DFT results

Sr3CaNi2 (C2/m, monoclinic) was studied in r2SCAN+rVV10, where its volume magnetization μ_0M equals 0.011 T and its Fermi-level spin polarization equals -7 %.

Within r²SCAN, Sc2RhAg (Fm-3m, cubic) is found to have a Sc 3d partial density of states at the Fermi level per eV per Sc atom of 0.66, a Rh 4d partial density of states at the Fermi level per eV per Rh atom of 0.38 and an Ag 4d partial density of states at the Fermi level per eV per Ag atom of 0.080.

Within r²SCAN, Ca2HfTaP4 (P2/m, monoclinic) is found to have a reflectivity (450 nm) of 31 %, a reflectivity (550 nm) of 37 %, a reflectivity (633 nm) of 43 % and a reflectivity (650 nm) of 43 %.

RbNpF5 (C2/c, monoclinic) was studied in r²SCAN, where its shortest Np–F bond length equals 2.11 Å and its shortest Rb–F bond length equals 2.75 Å.

Within HSE06, CuIrSiS4 (Imma, orthorhombic) is found to have a calculated band gap of 2.06 eV.

Within r²SCAN, Y2Ni3RhSi4 (P-4m2, tetragonal) is found to have an ε_1 at 633 nm of -0.40 and an ε_2 at 633 nm of 15.

Within r2SCAN+U, Ba2CuMo2F14 (C2/c, monoclinic) is found to have a depth of the other spin channel's band edge below the valence band maximum of 0.61 eV and an absolute difference between majority- and minority-spin CBM energies of 1.32 eV.

Li2FeIn(P2O7)2 (P1, triclinic) was studied in r2SCAN+U, where its conduction-band density-of-states effective mass equals 37 m_0, its effective density of states in the conduction band at 300 K equals 5.6e+21 cm^-3, its energy offset of the next same-spin conduction band equals 0.00 eV, its hole effective mass m_p* equals 25 m_0, its hole DOS effective mass equals 14 m_0 and its N_V (300 K) equals 1.4e+21 cm^-3.

ScHfAu4 (P4/mmm, tetragonal) was studied in r²SCAN, where its abs. cross section per particle volume (small sphere in water, 400–700 nm) equals 12 μm²/μm³ and its abs. cross section per particle volume (small sphere in water, 700–1350 nm) equals 5.1 μm²/μm³.

Mg2ZnGa5 (Pbam) was studied in r²SCAN, where its Bader partial charge averaged over Mg sites equals 1.59 e, its Bader partial charge averaged over Zn sites equals -0.34 e and its Bader partial charge averaged over Ga sites equals -0.57 e.

Within r²SCAN, SrZn2F7 (Cmmm, orthorhombic) is found to have a Sr 4d partial density of states at the Fermi level per eV per Sr atom of 0.005, a Zn 3d partial density of states at the Fermi level per eV per Zn atom of 0.40 and a F 2p partial density of states at the Fermi level per eV per F atom of 0.41.

La2Rh3GaSi4 (P-4m2, tetragonal) was studied in r²SCAN, where its imaginary dielectric function ε_2 (interband only) at 3 eV equals 11 and its imaginary dielectric function ε_2 (interband only) at 5 eV equals 9.2.